{"formula": "Ba2SrSb2 (barium strontium antimonide)", "sg": "P-3m1", "xc": "DFT-PBEsol", "arithmetic mean of the Voigt and Reuss shear moduli [GPa]": 12.49, "Hill Young's modulus EH [GPa]": 32.78, "C11 [GPa]": 47.81, "C12 [GPa]": 26.32, "C13 [GPa]": 17.30}
{"formula": "Hf4P5 (hafnium phosphide)", "sg": "I4/m", "xc": "MS-B86bl", "spectral reflectance at 589 nm [%]": 40.15, "589 nm refractive index": 3.385, "imaginary refractive index (589 nm)": 1.843, "193 nm refractive index": 1.775, "imaginary refractive index (193 nm)": 2.304}
{"formula": "Pt5Ge (platinum germanide)", "sg": "C2/m", "case": "(110) facet, 8.9 Å thick", "xc": "DFT-PBEsol", "work function φ [eV]": 5.5}
{"formula": "TiNb", "sg": "P4/mmm", "xc": "r2SCAN+SOC", "atomic volume [Å3/atom]": 17}
{"formula": "ordered Ge0.25Si0.75", "sg": "Pm", "case": "neutral silicon monovacancy (V_Si) (site 11 of 12), 32-atom supercell", "xc": "DFT-HSE06", "remark": "doubtful", "total spin moment per cell [Bohr magnetons]": 0.250, "maximum local spin moment [Bohr magnetons]": 0.071}
{"formula": "NpI3", "sg": "Cmcm", "xc": "rVV10", "a-axis length [Å]": 4.333, "length of lattice vector b [Å]": 14.03, "length of lattice vector c [Å]": 10.01, "theoretical density [g/cm^3]": 6.742, "average nearest-neighbor distance [Å]": 3.217, "average interlayer distance d [Å]": 7.016, "observed": "density 6.82 g/cm³ (298 K)"}
{"formula": "MoNi7 intermetallic", "sg": "Fm-3m", "case": "neutral nickel antisite on the molybdenum site (Ni_Mo), 32-atom supercell, Ni-rich conditions", "xc": "DFT-r2SCAN", "formation energy [eV]": -0.1}
{"formula": "LaPd2GeSb", "sg": "P4/nmm", "xc": "r2SCAN+SOC", "calculated band gap [eV]": 0.0}
{"formula": "Pd4Ni2Ge2Si", "sg": "Amm2", "case": "(010) surface, 16.3 Å film", "xc": "N12", "calculated band gap [eV]": 0.0}
{"formula": "H4MnO2Br2", "sg": "C2/m", "case": "neutral bromine monovacancy (V_Br), 36-atom supercell", "xc": "DFT-PBEsol", "remark": "not the ground state", "total spin moment per cell [Bohr magnetons]": 19, "maximum local spin moment [Bohr magnetons]": 4.108}
{"formula": "CaAuZn3", "sg": "C2/c", "case": "neutral Au vacancy, 30-atom cell", "xc": "DFT-r2SCAN", "average outward breathing displacement of the defect's nearest neighbours [Å]": -0.130, "maximum atomic displacement in the host lattice [Å]": 0.271}
{"formula": "tantalum pentoxide (Ta2O5)", "sg": "Cmmm", "case": "molybdenum substituting for tantalum (Mo_Ta), 8.33% Mo doping", "xc": "optB88-vdW", "total spin moment per cell [Bohr magnetons]": 1, "maximum local spin moment [Bohr magnetons]": 0.751}
{"formula": "Hf2VCN2", "sg": "P3m1", "case": "Ta substituting for Hf (next to 6 N), 1 in 8", "xc": "PBEsol+DMFT", "remark": "doubtful: the cells may differ in a second way, such as a distortion that only some of them made, so their differences needn't come from the stated change", "largest screened d-shell local moment in the paramagnetic phase [Bohr magnetons]": 0.444, "largest instantaneous d-electron local moment [Bohr magnetons]": 1.819}
{"formula": "LaRhNiAl2 intermetallic", "sg": "P4/nmm", "case": "(100) facet, 6.4 Å thick", "xc": "r2SCAN+rVV10", "remark": "doubtful", "electronic DOS in a window of about ±0.2 eV centered on the Fermi energy [states/eV per atom]": 0.714}
{"formula": "VNbCSn", "sg": "P-6m2", "case": "neutral vanadium monovacancy (v_V), relative to the pure elements, supercell of 32 atoms", "xc": "MACE-MPA-0 (machine-learned potential)", "formation energy [eV]": 2.8}
{"formula": "ordered Ba0.5Sr0.5CuSi", "sg": "P-3m1", "case": "(11-20) facet, 6.1 Å thick", "xc": "DFT-HSE06", "work function φ [eV]": 2.8}